Calculations on Hf3NbC2N2 (P4/mmm) with PBEsol yield a DOS within ~0.2 eV of E_F of 0.300 states/eV per atom, a shear modulus (VRH average) of 190.7 GPa, a VRH-averaged elastic modulus E of 466.6 GPa, a C11 of 533.5 GPa, a C12 of 217.9 GPa and a C13 of 106.5 GPa.